Simulation summary

* α-quartz silicon dioxide (space group P3₂21): PBE (remark: doubtful: it includes the strain energy of another functional's geometry) energy relative to the Ima2 phase 4.53 meV per atom
* ZnGeN2 (space group P3m1): r2SCAN energy relative to the Ima2 phase -256.2 meV per atom